Calculated properties

compound & case & method & remark & result \\
\hline
bare TiN(100) & reaction HfCl4 → HfCl3* + Cl* at a full inhibitor layer of butanal (bound by butanal → C4H7O* + ½ H2; 5.6 per nm²), 1.78 nm² cell, gas at 10 Pa & transition-state theory on rev-vdW-DF2//r2SCAN+rVV10 & not checked against measurements; an unconfirmed saddle; its electronic state is in doubt; other bonds change too; the product can fall back, so it assumes a further step that takes 1 s; with estimated vibrations & log10 of the net rate per site in s⁻¹ at 150 °C, ignoring competing reactions -3.3; log10 of the net rate per site in s⁻¹ at 250 °C, ignoring competing reactions -5.2; log10 of the net rate per site in s⁻¹ at 350 °C, ignoring competing reactions -6.4 \\
dehydrated a-SiO2 (1.4 free OH nm⁻², strained and exposed Si) & reaction Si3H8 → SiH2(SiH3)* + SiH3* (opening one of the surface's Si-O bonds), 1.45 nm² periodic slab, gas held at 10 Pa & transition-state theory on r2SCAN+rVV10 & this method missed its lab check on sticking probabilities; one patch of a glass that a learned potential made; the slab has a lower form; with estimated vibrations & log10 of the net rate per site in s⁻¹ at 150 °C, ignoring competing reactions -9.2; log10 of the net rate per site in s⁻¹ at 250 °C, ignoring competing reactions -7.7; log10 of the net rate per site in s⁻¹ at 350 °C, ignoring competing reactions -6.7; log10 of the net rate per site in s⁻¹ at 450 °C, ignoring competing reactions -6.0 \\
bare Mo(110) surface & reaction MoO2Cl2 → MoO2Cl* + Cl* at a full inhibitor layer of 1-hexyne (bound by BuCCH → C6H9* + ½ H2; 5.9 per nm²), 1.54 nm² periodic slab, gas held at 10 Pa & transition-state theory on optB88-vdW//r2SCAN+rVV10 & not checked against measurements; from a constrained structure, not a true saddle; the inhibitors move aside, over an unknown barrier; the product can fall back, so it assumes a further step that takes 1 s; the top may be a constrained point on the way into the layer; with estimated vibrations & log10 of the net rate per site in s⁻¹ at 250 °C, ignoring competing reactions -18.6; log10 of the net rate per site in s⁻¹ at 400 °C, ignoring competing reactions -16.3; log10 of the net rate per site in s⁻¹ at 550 °C, ignoring competing reactions -15.9 \\
bare Cu(111) surface & reaction Ru(tmm)(CO)3 → Ru(CO)3* + tmm* (Ru(tmm)(CO)3 = tricarbonyl(trimethylenemethane)ruthenium) at a full inhibitor layer of 1-hexyne (bound by BuCCH → C6H9* + ½ H2; 6.1 per nm²), 1.48 nm² periodic slab, gas held at 10 Pa & transition-state theory on optB88-vdW//r2SCAN+rVV10 & not checked against measurements; from a constrained structure, not a true saddle; the final products' energy is unknown; the inhibitors move aside, over an unknown barrier; with estimated vibrations & log10 of the net rate per site in s⁻¹ at 150 °C, ignoring competing reactions -50.4; log10 of the net rate per site in s⁻¹ at 250 °C, ignoring competing reactions -40.9; log10 of the net rate per site in s⁻¹ at 350 °C, ignoring competing reactions -34.4 \\
NH2/NH-terminated amorphous Si3N4 (4.3 NH2/nm², 4.3 NH/nm²) & reaction N-H* + RuO4 → N-RuO3(OH)*, 1.16 nm² periodic slab, gas held at 10 Pa & transition-state theory on HSE06-D3(BJ)//r2SCAN+rVV10 & r2SCAN+rVV10 missed its lab check on sticking probabilities; a lower path may exist; a spin crossing wasn't calculated; an electron probably moves on adsorption; its edge-sharing tetrahedra may be unusually reactive; its electronic state is in doubt; one patch of a glass that a learned potential made; the product can fall back, so it assumes a further step that takes 1 s; the slab has a lower form; with estimated vibrations & log10 of the net rate per site in s⁻¹ at 150 °C, ignoring competing reactions -14.4; log10 of the net rate per site in s⁻¹ at 250 °C, ignoring competing reactions -14.2; log10 of the net rate per site in s⁻¹ at 350 °C, ignoring competing reactions -14.0; log10 of the net rate per site in s⁻¹ at 450 °C, ignoring competing reactions -13.9 \\
bare W(110) & reaction Si2Cl6 → Si2Cl6* (between the inhibitors) at a full inhibitor layer of (dimethylamino)trimethylsilane (bound by SiMe3(NMe2) → SiC5H14N* + ½ H2; 2.0 per nm²), 1.48 nm² cell, gas at 10 Pa & transition-state theory on rev-vdW-DF2//r2SCAN+rVV10 & not checked against measurements; from a constrained structure, not a true saddle; other bonds change too; the inhibitors move aside, over an unknown barrier; the top may be a constrained point on the way into the layer; with estimated vibrations & log10 of the net rate per site in s⁻¹ at 250 °C, ignoring competing reactions -10.4; log10 of the net rate per site in s⁻¹ at 400 °C, ignoring competing reactions -8.3; log10 of the net rate per site in s⁻¹ at 550 °C, ignoring competing reactions -6.9 \\
wz-CoO(0001) with 5.7 bridging OH nm⁻², as a model of the native oxide on cobalt & reaction O-H* + Hf(NEtMe)4 → O-Hf(NEtMe)3* + HNEtMe (Hf(NEtMe)4 = tetrakis(ethylmethylamido)hafnium), 1.40 nm² periodic slab, gas held at 10 Pa & transition-state theory on rev-vdW-DF2//r2SCAN+rVV10 & this method missed its lab check on sticking probabilities; includes a rearrangement of the surface; this method nearly closes the oxide's gap & log10 of the net rate per site in s⁻¹ at 150 °C, ignoring competing reactions 4.1; log10 of the net rate per site in s⁻¹ at 250 °C, ignoring competing reactions 4.1; log10 of the net rate per site in s⁻¹ at 350 °C, ignoring competing reactions 4.0; log10 of the net rate per site in s⁻¹ at 450 °C, ignoring competing reactions 3.9 \\
bare Ru(0001) surface & reaction Mo(NMe2)4 → Mo(NMe2)3* + NMe2* (Mo(NMe2)4 = tetrakis(dimethylamido)molybdenum), 1.01 nm² periodic slab, gas held at 10 Pa & transition-state theory on r2SCAN+rVV10 & this method missed its lab check on sticking probabilities; a structure isn't fully relaxed; crowded by its periodic images; the path was followed in a higher electronic state; with estimated vibrations & log10 of the net rate per site in s⁻¹ at 150 °C, ignoring competing reactions 4.2; log10 of the net rate per site in s⁻¹ at 250 °C, ignoring competing reactions 4.1; log10 of the net rate per site in s⁻¹ at 350 °C, ignoring competing reactions 4.1; log10 of the net rate per site in s⁻¹ at 450 °C, ignoring competing reactions 4.1 \\
OH-terminated a-MoO3 (4.1 OH/nm²) as a model for molybdenum native oxide & reaction O-H* + HfI4 → O-HfI3* + HI, 1.46 nm² periodic slab, gas held at 10 Pa & transition-state theory on r2SCAN+rVV10 & this method missed its lab check on sticking probabilities; a structure isn't fully relaxed; includes a rearrangement of the surface; one patch of a glass that a learned potential made & log10 of the net rate per site in s⁻¹ at 150 °C, ignoring competing reactions 4.0; log10 of the net rate per site in s⁻¹ at 250 °C, ignoring competing reactions 3.9; log10 of the net rate per site in s⁻¹ at 350 °C, ignoring competing reactions 3.9; log10 of the net rate per site in s⁻¹ at 450 °C, ignoring competing reactions 3.8 \\
amorphous Al2O3 slab terminated by 7.2 F per nm² & reaction F* + MoOCl4 → MoOFCl4* (bound by one of its O in the place of that F), 1.11 nm² periodic slab, gas held at 10 Pa & transition-state theory on r2SCAN+rVV10 & this method missed its lab check on sticking probabilities; includes a rearrangement of the surface; one patch of a glass that a learned potential made; the product can fall back, so it assumes a further step that takes 1 s; the slab has a lower form; with estimated vibrations & log10 of the net rate per site in s⁻¹ at 150 °C, ignoring competing reactions -7.6; log10 of the net rate per site in s⁻¹ at 250 °C, ignoring competing reactions -8.4; log10 of the net rate per site in s⁻¹ at 350 °C, ignoring competing reactions -9.4; log10 of the net rate per site in s⁻¹ at 450 °C, ignoring competing reactions -10.1 \\
amorphous TiO2 surface with an OH density of 4.1 nm⁻² & reaction O-H* + MoO2Cl2 → O-MoO2Cl* + HCl at a full inhibitor layer of ethanol (bound by EtOH + OH* → C2H5O* + H2O; 4.1 per nm²), less one molecule per cell,, 1.46 nm² periodic slab, gas held at 10 Pa & transition-state theory on optB88-vdW//r2SCAN+rVV10 & not checked against measurements; from a constrained structure, not a true saddle; one patch of a glass that a learned potential made; the products lie above the transition state; with estimated vibrations & log10 of the net rate per site in s⁻¹ at 250 °C, ignoring competing reactions 0.1; log10 of the net rate per site in s⁻¹ at 400 °C, ignoring competing reactions 0.6; log10 of the net rate per site in s⁻¹ at 550 °C, ignoring competing reactions 0.7 \\
amorphous HfO2 surface with an OH density of 6.7 nm⁻² & reaction [C5H7O2]* + Hf(NMe2)4 → NMe2* + [C5H7O2]Hf(NMe2)3* (Hf(NMe2)4 = tetrakis(dimethylamido)hafnium) at a full inhibitor layer of acetylacetone (enol) (bound by Hacac + OH* → C5H7O2* + H2O; 3.3 per nm²), less one molecule per cell,, 1.19 nm² periodic slab, gas held at 10 Pa & transition-state theory on ωB97M-V//r2SCAN+rVV10 & not checked against measurements; from a constrained structure, not a true saddle; one patch of a glass that a learned potential made; other bonds change too; the constraint may raise the top; the product can fall back, so it assumes a further step that takes 1 s; with estimated vibrations & log10 of the net rate per site in s⁻¹ at 150 °C, ignoring competing reactions -20.5; log10 of the net rate per site in s⁻¹ at 250 °C, ignoring competing reactions -20.6; log10 of the net rate per site in s⁻¹ at 350 °C, ignoring competing reactions -20.6 \\
Si(100)-2×1:H, with a single H on every dimer atom & reaction Ru(chd)(CO)3 → Ru(chd)(CO)2* + CO (Ru(chd)(CO)3 = tricarbonyl(1,3-cyclohexadiene)ruthenium), 1.18 nm² periodic slab, gas held at 10 Pa & transition-state theory on ωB97M-V//r2SCAN+rVV10 & r2SCAN+rVV10 missed its lab check on sticking probabilities & log10 of the net rate per site in s⁻¹ at 150 °C, ignoring competing reactions -11.9; log10 of the net rate per site in s⁻¹ at 250 °C, ignoring competing reactions -9.7; log10 of the net rate per site in s⁻¹ at 350 °C, ignoring competing reactions -8.1; log10 of the net rate per site in s⁻¹ at 450 °C, ignoring competing reactions -7.0 \\
Cu2O(100) with a bridging OH density of 5.6 nm⁻², as a model of the native oxide on Cu & reaction HfCl4 → HfCl3* + Cl* at a full inhibitor layer of (dimethylamino)trimethylsilane (bound by SiMe3(NMe2) + H* → SiC3H9* + C2H7N; 2.8 per nm²), 1.43 nm² periodic slab, gas held at 10 Pa & transition-state theory on optB88-vdW//r2SCAN+rVV10 & not checked against measurements; a product has no bond to the surface, and might desorb; a surface atom is drawn up, over an unknown barrier; with estimated vibrations & log10 of the net rate per site in s⁻¹ at 150 °C, ignoring competing reactions -12.3; log10 of the net rate per site in s⁻¹ at 250 °C, ignoring competing reactions -10.3; log10 of the net rate per site in s⁻¹ at 350 °C, ignoring competing reactions -8.9 \\
hydroxylated m-ZrO2(-111) with 4.5 × 10¹⁴ bridging OH/cm² & reaction O-[C4H12NSi]* + Ru(EtCp)2 → O-Ru(EtCp)* + [C4H12NSi]EtCp* (Ru(EtCp)2 = bis(ethylcyclopentadienyl)ruthenium) at a full inhibitor layer of bis(dimethylamino)dimethylsilane (bound by SiMe2(NMe2)2 + H* → SiC4H12N* + C2H7N; 2.3 per nm²), less one molecule per cell,, 1.33 nm² periodic slab, gas held at 10 Pa & transition-state theory on optB88-vdW//r2SCAN+rVV10 & not checked against measurements; from a constrained structure, not a true saddle; the final products' energy is unknown; with estimated vibrations & log10 of the net rate per site in s⁻¹ at 150 °C, ignoring competing reactions -66.8; log10 of the net rate per site in s⁻¹ at 250 °C, ignoring competing reactions -53.3; log10 of the net rate per site in s⁻¹ at 350 °C, ignoring competing reactions -45.1 \\
bare Co(0001) & reaction MoO2Cl2 → MoOCl2* + O* at a full inhibitor layer of (dimethylamino)trimethylsilane (bound by SiMe3(NMe2) → SiC5H14N* + ½ H2; 2.0 per nm²), 1.47 nm² cell, gas at 10 Pa & transition-state theory on optB88-vdW//r2SCAN+rVV10 & not checked against measurements; its electronic state is in doubt; the product can fall back, so it assumes a further step that takes 1 s; with estimated vibrations & log10 of the net rate per site in s⁻¹ at 250 °C, ignoring competing reactions -7.4; log10 of the net rate per site in s⁻¹ at 400 °C, ignoring competing reactions -5.7; log10 of the net rate per site in s⁻¹ at 550 °C, ignoring competing reactions -4.7 \\